{"compound": "Ca2GeAs2", "space_group": "P21/c", "method": "DFT-r2SCAN", "electron effective mass at 9° from the c axis [m0]": 0.25, "electron effective mass me* along the b direction [m0]": 0.54, "electron eff. mass (9° off the (100) normal) [m0]": 2.2}
{"compound": "C8H8Cl2N4", "space_group": "P-1", "method": "r²SCAN+rVV10", "electron effective mass at 15° from the b axis [m0]": 1.9, "electron eff. mass (16° off the (100) normal) [m0]": 5.2, "effective electron mass at 5° to the ab-plane normal [m0]": 36}